Simulation summary

compound  system  method  remark  net s spin on the atom (in its PAW sphere) [electrons]  net p spin on the atom (in its PAW sphere) [electrons]  net d spin on the atom (in its PAW sphere) [electrons]
low-density amorphous InGaZnO4 (4.75 g/cm³)  Zn atom (neighbours O at 1.90, 1.99, 2.01 and 2.02 Å; nearest metal In at 2.97 Å; 4.32 Å from the defect) at an O vacancy (charge +1; the missing O was bonded to 1 In and 2 Zn; nearest metals In at 1.9 Å, Zn at 2.4 Å, Zn at 2.7 Å, Ga at 3.2 Å and Ga at 3.4 Å)  LAK on r2SCAN geometries  a learned potential made the glass; this form is never the stable one in HSE06  0.005  0.002  0.001